Computed values

## Sr2BiF2 (I4/mmm)
r2SCAN results
number of electrons in occupied 6s states per Bi atom: 1.9
centroid of the occupied Bi 6s PDOS (EF = 0): -10.35 eV
number of electrons in occupied 6p states per Bi atom: 4.4
centroid of the occupied Bi 6p PDOS (EF = 0): -1.69 eV
number of electrons in occupied 2p states per F atom: 5.8
centroid of the occupied F 2p PDOS (EF = 0): -6.81 eV

## C13H19NO3 (P-1, #2)
r2SCAN+rVV10 results
number of electrons in occupied 2p states per N atom: 3.7
mean energy of the filled nitrogen 2p states measured from the valence band edge: -5.70 eV

## Ag3Ni2RhO6 (C2/m)
r2SCAN+U results
number of electrons in occupied 4d states per Ag atom: 9.8
centroid of the occupied Ag 4d PDOS (EF = 0): -3.20 eV
number of electrons in occupied 3d states per Ni atom: 8.2
centroid of the occupied Ni 3d PDOS (EF = 0): -3.26 eV
number of electrons in occupied 4d states per Rh atom: 7.0
centroid of the occupied Rh 4d PDOS (EF = 0): -3.17 eV

## Hf3ZnC2 (hafnium zinc carbide) (P63/mmc, #194)
r2SCAN results
number of electrons in occupied 5d states per Hf atom: 2.9
number of electrons in occupied 3d states per Zn atom: 9.9
centroid of the occupied Zn 3d PDOS (EF = 0): -6.84 eV
number of electrons in occupied 2p states per C atom: 3.4
centroid of the occupied C 2p PDOS (EF = 0): -3.28 eV

## BaScAu2Sb2 (barium scandium gold antimonide) (P-3m1, #164)
r2SCAN+rVV10 results
number of electrons in occupied 5p states per Ba atom: 6.0
centroid of the occupied Ba 5p PDOS (EF = 0): -14.44 eV
number of electrons in occupied 3d states per Sc atom: 1.9
centroid of the occupied Sc 3d PDOS (EF = 0): -2.50 eV
number of electrons in occupied 5d states per Au atom: 9.7
centroid of the occupied Au 5d PDOS (EF = 0): -5.55 eV

## K2YUTe4 (potassium yttrium uranium telluride) (P2/m, #10)
r2SCAN+rVV10 results
number of electrons in occupied 5s states per Te atom: 1.7
mean energy of the filled tellurium 5s states measured from the valence band edge: -11.27 eV
number of electrons in occupied 5p states per Te atom: 4.8
mean energy of the filled tellurium 5p states measured from the valence band edge: -2.86 eV

## Pd7GeAs2 (I4/mmm, #139)
r2SCAN results
number of electrons in occupied 4d states per Pd atom: 9.2
centroid of the occupied Pd 4d PDOS (EF = 0): -3.40 eV
number of electrons in occupied 4s states per Ge atom: 1.5
centroid of the occupied Ge 4s PDOS (EF = 0): -8.92 eV
number of electrons in occupied 4p states per Ge atom: 2.6
centroid of the occupied Ge 4p PDOS (EF = 0): -4.41 eV

## Y5Si2Te2 (Cmce, #64)
r2SCAN+rVV10 results
number of electrons in occupied 4d states per Y atom: 2.2
centroid of the occupied Y 4d PDOS (EF = 0): -2.41 eV
number of electrons in occupied 3p states per Si atom: 3.1
centroid of the occupied Si 3p PDOS (EF = 0): -2.46 eV
number of electrons in occupied 5s states per Te atom: 1.6
centroid of the occupied Te 5s PDOS (EF = 0): -12.63 eV